Computed values

amorphous Ga-Zn mixed oxide with a molar Ga-to-Zn ratio of 5:1, Ga atom (bonded to 4 O; 2.74 Å from the defect) at interstitial H (charge +1; as a hydroxyl; nearest metals Ga at 2.4 Å, Ga at 2.5 Å, Ga at 2.7 Å, Ga at 3.1 Å and Ga at 3.4 Å) by LAK on r²SCAN geometries (remark: such values missed their lab check; a learned potential made the glass; includes a lasting rearrangement of the glass; the sign means little, as η is near 1) => C_Q (e²qQ/h) of ⁷¹Ga -15.7 MHz
amorphous In-Ga oxide (In:Ga = 2:1), Ga atom (bonded to 5 O; 2.93 Å from the defect) at interstitial H (charge -1; as H on metal; nearest metals In at 1.8 Å, Ga at 2.5 Å, Ga at 2.8 Å, Ga at 2.9 Å and Ga at 3.0 Å) by r²SCAN (remark: such values missed their lab check; a learned potential made the glass; usually not the lowest form at this charge; includes a lasting rearrangement of the glass) => C_Q (e²qQ/h) of ⁷¹Ga 24.0 MHz, EFG asymmetry parameter η 0.83
amorphous In-Ga mixed oxide with a molar In-to-Ga ratio of 1:2, Ga atom (bonded to 5 O; 3.29 Å from the defect) at an O vacancy holding one H (charge -1; as H on metal; the missing O was bonded to 1 In and 2 Ga; nearest metals Ga at 1.7 Å, Ga at 1.9 Å, In at 2.2 Å, In at 3.2 Å and Ga at 3.5 Å) by r²SCAN (remark: such values missed their lab check; a learned potential made the glass; the structure isn't a minimum in HSE06; metals trap two of the electrons, and in HSE06 such forms are almost never as stable as charge +1) => C_Q (e²qQ/h) of ⁷¹Ga 10.7 MHz, EFG asymmetry parameter η 0.50
amorphous Ga-Zn mixed oxide with a molar Ga-to-Zn ratio of 1:2, Ga atom (bonded to 4 O; 3.59 Å from the defect) at an O vacancy with one H 2.6 Å away (charge -1; as H on metal; the missing O was bonded to 4 Zn; the metals nearest to the vacant site are Zn at 1.5 Å, Zn at 1.6 Å, Zn at 1.8 Å, Zn at 2.1 Å and Zn at 3.5 Å) by r²SCAN (remark: such values missed their lab check; a learned potential made the glass; metals trap two of the electrons, and in HSE06 such forms are almost never as stable as charge +1) => C_Q (e²qQ/h) of ⁷¹Ga 10.3 MHz, EFG asymmetry parameter η 0.44
amorphous In-Ga mixed oxide with a molar In-to-Ga ratio of 1:5, Ga atom (bonded to 4 O; 3.57 Å from the defect) at an O vacancy (charge +2; the missing O was bonded to 3 Ga; nearest metals Ga at 1.6 Å, Ga at 2.4 Å, Ga at 3.1 Å, In at 3.3 Å and Ga at 3.6 Å) by HSE06 on r²SCAN geometries (remark: such values missed their lab check; a learned potential made the glass; includes a lasting rearrangement of the glass) => C_Q (e²qQ/h) of ⁷¹Ga -28.3 MHz
amorphous Ga-Zn mixed oxide with a molar Ga-to-Zn ratio of 2:1, Ga atom (bonded to 4 O; 1.90 Å from the defect) at an O vacancy (charge +2; the missing O was bonded to 2 Ga and 1 Zn; nearest metals Ga at 1.9 Å, Ga at 2.1 Å, Zn at 2.5 Å, Ga at 3.4 Å and Ga at 3.5 Å) by r²SCAN (remark: such values missed their lab check; a learned potential made the glass) => C_Q (e²qQ/h) of ⁷¹Ga 17.0 MHz, EFG asymmetry parameter η 0.68
amorphous In-Ga mixed oxide with a molar In-to-Ga ratio of 1:1, Ga atom (bonded to 5 O; 3.61 Å from the defect) at an O vacancy holding one H (charge -1; as H on metal; the missing O was bonded to 2 In and 2 Ga; nearest metals Ga at 1.9 Å, In at 2.1 Å, In at 2.2 Å, Ga at 2.3 Å and Ga at 3.6 Å) by r²SCAN (remark: such values missed their lab check; a learned potential made the glass; metals trap two of the electrons, and in HSE06 such forms are almost never as stable as charge +1) => C_Q (e²qQ/h) of ⁷¹Ga 18.2 MHz, EFG asymmetry parameter η 0.73
In-Ga-Zn oxide (amorphous, 1:2:1 metal atomic ratio), Ga atom (bonded to 4 O; 3.38 Å from the defect) at an O vacancy holding one H (charge -1; as H on metal; the missing O was bonded to 1 In, 1 Ga and 1 Zn; nearest metals Zn at 1.7 Å, Ga at 1.9 Å, In at 2.6 Å, Ga at 3.0 Å and Ga at 3.4 Å) by LAK on r²SCAN geometries (remark: such values missed their lab check; a learned potential made the glass; it may ionize in a larger cell; metals trap two of the electrons, and in HSE06 such forms are almost never as stable as charge +1) => C_Q (e²qQ/h) of ⁷¹Ga 11.6 MHz